Calculated properties

With rev-vdW-DF2//r²SCAN+rVV10, we obtain for the reaction Zr(NMe2)2* + 2 F* → Zr vacancy + ZrF2(NMe2)2(g) at a top Zr atom (originally bonded to 6 F) on amorphous ZrF4 (1.39 nm² cell) (remark: not checked against measurements; a state may be metastable; one site of one small amorphous model) a desorption energy (E_des) of the etch product of 2.75 eV.
Calculations on the reaction Hf(Me2amd)3* + F* → Hf vacancy + HfF(Me2amd)3(g) (Me2amd = N,N'-dimethylacetamidinate) at a top Hf atom (originally bonded to 6 F; already out on the surface, 6.3 Å from its lattice site) on F-covered monoclinic HfO2(-111), 18.3 F atoms/nm² (in a rebuilt form of the surface, 1.31 nm² cell) with RPBE//r²SCAN+rVV10 (remark: not checked against measurements; the surface has many rebuilt forms, and lower ones may exist; the surface is metastable, as it has a lower form) yield a desorption energy (E_des) of the etch product of -0.29 eV.
With HSE06-D3(BJ)//r²SCAN+rVV10, we obtain for the reaction Al(NMe3)* + 3 F* → Al vacancy + AlF3(NMe3)(g) at a top Al atom (originally bonded to 6 F) on α-AlF3(01-12) at the hexacoordinated surface site (1.92 nm² cell) (remark: not checked against measurements; a state may be metastable) a desorption energy (E_des) of the etch product of 4.84 eV.